{"formula": "interstitial B at the Si-terminated CoSi2(111)/Si-terminated 3C-SiC(111) coincidence interface", "case": "energetically preferred interstitial site, solute coverage of one atom per 1.10 nm², surface unit cells matched 9:13, relative rotation 13.9°, 1.5% and 1.5% strain on SiC", "xc": "DFT (r2SCAN)", "remark": "not checked against measurements; an idealized interface, with no sites tried inside the SiC; it's nearly two separate defects in one place", "segregation energy from its most stable form, which pushes one Co off its site into an interstice, in bulk CoSi2 (negative if bound) [eV]": -1.41}
{"formula": "BaTiO3(001) slab", "sg": "#99", "case": "tetragonal perovskite structure, 16.5 Å slab, relaxed in the 1×1 cell, cut between atomic planes 1.97 Å apart, with O outermost on one side and Ba on the other, on the side cut with Ba outermost, for the Ti atom 1.87 Å below the outermost atom", "xc": "DFT (r2SCAN)", "remark": "in r2SCAN the structure is unstable, or nearly so, even before it's strained; may depend on the slab's thickness", "outward displacement from the bulk site [Å]": -0.07, "lateral displacement from the bulk site [Å]": 0.00, "Bader charge [e]": 2.27, "shortest Ti-O distance [Å]": 1.866}